{"formula": "CF3⁺ + Sb + 2e⁻ fragmentation channel of gas-phase Sb(CF3) under electron ionization", "xc": "r²SCAN-D4//ωB97X-D3(BJ)", "remark": "not checked against measurements", "thermodynamic threshold (T = 0 K) [eV]": 11.08}
{"formula": "c-Si", "case": "As–Pt defect pair (AsSi–PtSi), charge -1, spin 1, about C3v symmetry, nucleus: Si with 3 Si at 2.34 to 2.36 Å and 1 As at 2.37 Å, 3.88 Å from the atom with the most spin, mean of 3 alike", "xc": "r²SCAN on HSE06 geometries", "remark": "the ground state is unsure; sensitive to the k-mesh", "Voronoi spin population of the atom [electrons]": 0.024}
{"formula": "the transition state of the gas-phase reaction MoOF4 + cyclo[NHSiH2NHSiH2] → Mo(cyclo[NSiH2NHSiH2])(OH)F4", "case": "singlet path; second reactant: a molecular model of a silazane ring of two Si; surface modeled: silicon nitride", "xc": "ωB97X-D3(BJ)", "r_H–N (breaking bond) [Å]": 1.50, "MBO(H–N) for the breaking bond": 0.21, "incipient Mo–N bond distance [Å]": 2.09, "Mayer bond order of the developing molybdenum–nitrogen bond": 0.78, "incipient H–O bond distance [Å]": 1.09, "Mayer bond order of the developing hydrogen–oxygen bond": 0.68}
{"formula": "tetragonal P42/nmc ZrO2 with La and Ta substituting 12.5% and 12.5% of the cations, respectively", "case": "σ = 0, single SQS configuration, Zr24La4Ta4O64", "xc": "r²SCAN", "remark": "the same calculation in r2SCAN+rVV10 missed its lab check; the tetragonal cell is distorted, and is tetragonal only on average", "εr^S (static, mean)": 44.9, "smallest eigenvalue of the static εr tensor at zero strain change": 25.1, "intermediate principal component of the static permittivity tensor (clamped)": 45.2, "highest principal static k value at fixed strain": 64.4}
{"formula": "H-elimination step cyclo[C(CH2CH3)CH2CH2CH2CH2CH2]* → cyclo[C(CH2CH3)CH2CH2CH2CH2CH]* + H* on an Ru(10-15) slab", "xc": "harmonic transition-state theory on rev-vdW-DF2", "remark": "this method missed its lab check on barriers", "decadic logarithm of the forward rate coefficient in s⁻¹ at 200 °C": 11.5, "decadic logarithm of the forward rate coefficient in s⁻¹ at 300 °C": 11.8, "decadic logarithm of the forward rate coefficient in s⁻¹ at 400 °C": 12.1, "log10 of the backward rate constant in site⁻¹ s⁻¹ at 300 °C and unit coverages": 4.6}
{"formula": "additional potassium atom in the amorphous Ga2O3 matrix", "case": "q = +1, mean over supercells", "xc": "DD-PBE0 on r²SCAN geometries", "remark": "not checked against measurements; a learned potential made the glass; a lower path may be missing", "barrier for 10 Å migration out of its deepest site [eV]": 3.64}
{"formula": "CsCl-type RhTi", "case": "r2SCAN-optimized geometry", "xc": "r²SCAN", "remark": "the lattice has imaginary phonons at 295 K in one or more functionals", "specific Sharvin conductance, (001) plane [×10¹⁵ S/m²]": 1.38, "specific Sharvin conductance, (110) plane [×10¹⁵ S/m²]": 1.40, "specific Sharvin conductance, (111) plane [×10¹⁵ S/m²]": 1.42}
{"formula": "gallium zinc oxide (amorphous, 5 Ga per 1 Zn)", "case": "Ga atom (bonded to 5 O; 2.69 Å from the defect) at interstitial H (charge -1; as H on metal; nearest metals Ga at 1.7 Å, Ga at 2.0 Å, Ga at 2.2 Å, Ga at 2.7 Å and Ga at 2.9 Å)", "xc": "HSE06 on r²SCAN geometries", "remark": "such values missed their lab check; a learned potential made the glass; usually not the lowest form at this charge", "⁷¹Ga quadrupolar coupling constant C_Q [MHz]": 23.4}
{"formula": "the gas-phase reaction NiCl2(PH3) → NiCl2 + PH3", "xc": "a collision-limit estimate on PBE0-D3(BJ)", "remark": "not checked against measurements; a ground state's spin is unsure", "log10 k∞ (s⁻¹), upper bound, 200 °C": 6.4, "log10 k∞ (s⁻¹), upper bound, 300 °C": 8.0, "log10 k∞ (s⁻¹), upper bound, 400 °C": 9.2}
{"formula": "the aqueous cleavage of the Si-N bond of Si(NH2)F2-NH2 (a cluster model of silicon nitride) by OH⁻", "case": "3 further explicit waters, etchant at 1 mol/L, associative path", "xc": "ωB97M-V/SMD//B3LYP-D4", "remark": "this method missed its lab check; ωB97M-V's Si-N barriers are far below those from measured etch rates", "ΔG‡(25 °C, largest rise from reactants or any earlier minimum) [kJ mol⁻¹]": 42.3, "per-bond log10 TST rate (rate in s⁻¹) for 1 M etchant at T = 25 °C": 5.4, "log_10 of the second-order transition-state theory rate constant per bond in M⁻¹ s⁻¹ (25 °C, dilute limit)": 5.4}
{"formula": "W", "sg": "Im-3m", "case": "ledge along [001] on the (110)-oriented surface, vicinal model: unreconstructed (750), single-height steps, terrace width = 13.4 Å", "xc": "PBEsol", "remark": "such dipoles came out smaller than the few measured ones", "electric dipole moment of one repeat length of step (positive for work function change ΔΦ < 0) [D]": 0.281}
{"formula": "surface obtained from the bare (111) face of bixbyite-structured Y2O3 by exchanging 4.6 O per nm² for 2 Cl apiece", "case": "removal of one surface atom as YCl3(g), surface unit cell of 1.94 nm²", "xc": "RPBE//r²SCAN+rVV10", "remark": "not checked against measurements; a rebuilt layer, which a real surface needn't reach; an upper bound", "lowest-energy removal cost among the sites examined, any ligands taken off the surface [eV]": 1.58}